Computed values

Within Boltzmann equation in r2SCAN+rVV10, with Rb's mass set to 204.4, CuRbSe$_{4}$ (P2$_{1}$2$_{1}$2$_{1}$, #19) (temperature: 300, mass of: Rb, mass: 204.4) is found to have a mean lattice thermal conductivity at 300 K by the Boltzmann equation in r2SCAN, with one element's mass changed of 0.55 W/(m K), a lattice thermal conductivity in its best direction at 300 K by the Boltzmann equation in r2SCAN, with one element's mass changed of 0.89 W/(m K), a lattice thermal conductivity in its worst direction at 300 K by the Boltzmann equation in r2SCAN, with one element's mass changed of 0.36 W/(m K), a ratio of the best direction's lattice thermal conductivity to the worst's at 300 K by the Boltzmann equation in r2SCAN, with one element's mass changed of 2.50, a mean lattice thermal conductivity with one isotope of each element at 300 K by the Boltzmann equation in r2SCAN, with one element's mass changed of 0.56 W/(m K) and a mean width of the phonons, as a share of their frequency, at 300 K by the Boltzmann equation in r2SCAN, with one element's mass changed of 3.70 %.